formula	symmetry	system	method	remark	result
Sc<sub>2</sub>Pd<sub>2</sub>Sn	P4/mbm	-	PET-OMAD-S (machine-learned potential)	-	elastic constant C44 47.15 GPa; Poisson's ratio (Hill average) 0.337; longitudinal speed of sound in a polycrystal 4.547 km/s; transverse speed of sound in a polycrystal 2.257 km/s; elastic Debye temperature 284.9 K
Ti<sub>2</sub>Cr<sub>2</sub>CN<sub>3</sub> (11-20)	R-3m	7.4 Å thick film	HSE06 hybrid DFT	-	calculated band gap 0.0 eV
CsRbK2Lu4P4O2	Amm2	-	SCAN+rVV10	doubtful: it includes the strain energy of another functional's geometry	energy of mixing from RbKLu2P2O and CsKLu2P2O in the I4mm structure 1.518 meV/atom
HfMnIr2Co2Al2	P-4m2	Ga substituting for Al (8-fold site), 1 in 8	PET-OMat-S (machine-learned potential)	-	substitution energy 0.7 eV